Simulation summary

crystal, case, functional, remark, result
an isolated pair of neutral O and Mg atoms, "lowest electronic state found, spin-unrestricted", scalar-relativistic CCSD(T), unlike r2SCAN's, net number of unpaired spins (0.125 Å apart) 2
HCOOH(ads) on Rh(211), -, detailed balance with unit sticking on RPBE//rev-vdW-DF2, the same calculation in rev-vdW-DF2 missed its lab check on binding energies, log10 of the desorption rate constant in s⁻¹ (200 °C) 12.6; log10 of the desorption rate constant in s⁻¹ (300 °C) 13.2; log10 of the desorption rate constant in s⁻¹ (400 °C) 13.6